[DFT-LDA] Zn3SiGe2S9, 2D sheet (remark: doubtful: the cell and its end members may not have kept one structure): mixing energy relative to isostructural ZnSiS3 and ZnGeS3 sheets = -14.35 meV atom⁻¹